* diffusion of the interstitial O along the coincidence interface of C54 TiSi2(001) with N-terminated wurtzite AlN(000-1), matched at 4:9 surface cells, rotated by 0.1°, AlN strained by 2.5% and 1.9%, with a the shortest axis and c the longest: PBEsol (remark: the same calculation in r2SCAN missed its lab check; an idealized interface) segregation energy from the same defect in bulk TiSi2 (negative if bound) -2.74 eV
* diffusion of the pair of substitutional Co and a vacancy on Si sites along the (131) twin boundary in C54 TiSi2, with a the shortest axis and c the longest: RPBE (remark: not checked against measurements) segregation energy from the same defect in bulk TiSi2 (negative if bound) -2.00 eV